- orthorhombic NbPd2 (Immm): PBEsol + Boltzmann transport (remark: the same calculation in r2SCAN missed its lab check) EMFP at 295 K, ∥ a (ρλ product / phonon-limited resistivity) 6.85 nm, EMFP at 295 K, ∥ b (ρλ product / phonon-limited resistivity) 8.17 nm, EMFP at 295 K, ∥ c (ρλ product / phonon-limited resistivity) 8.12 nm, electron mean free path along [100], weighted by contribution to the current, at 295 K 8.26 nm, electron mean free path along [010], weighted by contribution to the current, at 295 K 8.58 nm, current-weighted electron MFP along c at 295 K 9.15 nm
- MgAlSi (Pnma): r2SCAN + Boltzmann transport (remark: this method missed its lab check) EMFP at 295 K, ∥ a (ρλ product / phonon-limited resistivity) 10.8 nm, EMFP at 295 K, ∥ b (ρλ product / phonon-limited resistivity) 12.4 nm, EMFP at 295 K, ∥ c (ρλ product / phonon-limited resistivity) 12.2 nm, electron mean free path along [100], weighted by contribution to the current, at 295 K 11.9 nm, electron mean free path along [010], weighted by contribution to the current, at 295 K 13.2 nm, current-weighted electron MFP along c at 295 K 13.4 nm